Computed values

compound	symmetry	functional	net magnetic moment μ [μB per atom]
IrP (iridium monophosphide)	Pnma, #62	r²SCAN	0.00
HfPt2	I4/mmm, #139	r²SCAN	0.00
SrCaNb2O6	Pmn21, #31	r²SCAN	0.00
CoBe	Pm-3m, #221	PBEsol	0.18
Li3BN2 (lithium nitridoborate)	C2/c, #15	r2SCAN+rVV10	0.00
Hg3Se2Cl2	P-4m2, #115	r2SCAN+rVV10	0.00
Lu2NbRu2Os	P4/mmm	r²SCAN	0.00
LiC5O4N2H3·H2O	P1, #1	r2SCAN+rVV10	0.00